First-principles data

Sr2BiFeO6 (P2_1/c)
functional: r2SCAN+U
C46: 4.9 GPa

HfF4·3H2O (P2_1/c)
functional: r2SCAN+rVV10
C44: 23.7 GPa
C55: 11.7 GPa
C66: 10.3 GPa
C15: -2.1 GPa
C25: -12.3 GPa
C35: -14.1 GPa

SrTa2O3(PO4)2 (R-3m)
functional: r2SCAN
C11: 225 GPa
C12: 81.3 GPa
C13: 44.9 GPa
C33: 117 GPa
C44: 56.2 GPa
C14: 23.5 GPa

Zr8Fe2Pd (C2/m)
functional: r2SCAN
C46: -0.2 GPa

La2MgAl3 (P63/mmc)
functional: r2SCAN
C11: 123 GPa
C12: 28.8 GPa
C13: 31.4 GPa
C33: 131 GPa
C44: 47.0 GPa

CrTi2Se4 (C2/m)
functional: r2SCAN
C46: 0.9 GPa

La4SbAs2Se (P2/m)
functional: r2SCAN+rVV10
C44: 55.9 GPa
C55: 56.4 GPa
C66: 42.0 GPa
C15: -21.9 GPa
C25: 20.6 GPa
C35: -0.3 GPa

Y2Ti3Si4 (P2_1/c)
functional: r2SCAN
C11: 214 GPa
C12: 77.6 GPa
C13: 57.5 GPa
C22: 206 GPa
C23: 56.2 GPa
C33: 249 GPa